r2SCAN run on AgAuIn2Ni [No. 156], (11-20) slab, 8.8 Å film finished: average nearest-neighbour interatomic distance = 2.653 Å, distance between the top and bottom atomic planes of the slab = 7.255 Å, separation of the closest pair of atoms = 2.569 Å
PBEsol run on Al4CoRh5 [No. 123], (110) slab, 8.3 Å film finished: average nearest-neighbour interatomic distance = 2.512 Å, distance between the top and bottom atomic planes of the slab = 6.476 Å, separation of the closest pair of atoms = 2.466 Å
HSE06 run on BGaP2 [No. 156], (11-20) slab, 7.0 Å film finished: average nearest-neighbour interatomic distance = 2.061 Å, distance between the top and bottom atomic planes of the slab = 6.403 Å, separation of the closest pair of atoms = 1.855 Å
PBEsol run on La, thin (0001)-oriented layer, about 15 Å thick, with Ca for the outermost La finished: average nearest-neighbour interatomic distance = 3.651 Å, thickness between the outermost atoms = 12.15 Å, substituent–host nearest-neighbor distance in the film = 3.752 Å
HSE06 run on ZnBi2O6 [P-31m], (10-10) surface, 9.5 Å film finished: average nearest-neighbour interatomic distance = 2.040 Å, distance between the top and bottom atomic planes of the slab = 8.602 Å, separation of the closest pair of atoms = 1.926 Å
r2SCAN run on La2Rh [No. 166], (11-20) slab, 6.4 Å film finished: average nearest-neighbour interatomic distance = 2.736 Å, distance between the top and bottom atomic planes of the slab = 4.126 Å, separation of the closest pair of atoms = 2.696 Å
r2SCAN run on BiGa2P [No. 122], (110) slab, 10.4 Å film finished: average nearest-neighbour interatomic distance = 2.445 Å, distance between the top and bottom atomic planes of the slab = 9.013 Å, separation of the closest pair of atoms = 2.312 Å
r2SCAN+rVV10 run on C2MnO6 [No. 148], nanosheet, 2 layers finished: average nearest-neighbour interatomic distance = 1.349 Å, thickness between the outermost atoms = 7.205 Å, average spacing between neighboring layers = 5.025 Å
r2SCAN run on L12 Pt3Sn [Pm-3m], (111) surface, 9.3 Å film finished: average nearest-neighbour interatomic distance = 2.794 Å, distance between the top and bottom atomic planes of the slab = 7.287 Å, separation of the closest pair of atoms = 2.762 Å
r2SCAN run on SeZn [No. 59], (001) slab, 8.0 Å film finished: average nearest-neighbour interatomic distance = 2.355 Å, distance between the top and bottom atomic planes of the slab = 8.630 Å, separation of the closest pair of atoms = 2.293 Å
HSE06 run on Fr2NaAsBr6 [Fm-3m], (110) surface, 7.8 Å film finished: average nearest-neighbour interatomic distance = 2.837 Å, distance between the top and bottom atomic planes of the slab = 7.835 Å, separation of the closest pair of atoms = 2.411 Å
r2SCAN+D3(BJ) run on HfZrS2Te2 [Cm], sheet, 1 layer finished: average nearest-neighbour interatomic distance = 2.653 Å, thickness between the outermost atoms = 3.654 Å, lattice parameter a = 3.836 Å, length of lattice vector b = 6.596 Å
PBEsol run on Ru2RhCoAl4 [R3m], (11-20) surface, 4.2 Å film finished: average nearest-neighbour interatomic distance = 2.481 Å, distance between the top and bottom atomic planes of the slab = 2.805 Å, separation of the closest pair of atoms = 2.395 Å
r2SCAN run on Hf4RhZr [No. 123], (110) slab, 6.8 Å film finished: average nearest-neighbour interatomic distance = 2.862 Å, distance between the top and bottom atomic planes of the slab = 4.471 Å, separation of the closest pair of atoms = 2.693 Å
PBEsol run on MgRh2Zn2, (100) film, about 14 Å thick (on the ordered crystal's own axes), with In for the outermost Zn finished: average nearest-neighbour interatomic distance = 2.558 Å, thickness between the outermost atoms = 13.45 Å, substituent–host nearest-neighbor distance in the film = 2.638 Å
HSE06 run on Cl2F2Fr2Hg [No. 139], (100) slab, 7.4 Å film finished: average nearest-neighbour interatomic distance = 2.633 Å, distance between the top and bottom atomic planes of the slab = 5.511 Å, separation of the closest pair of atoms = 2.331 Å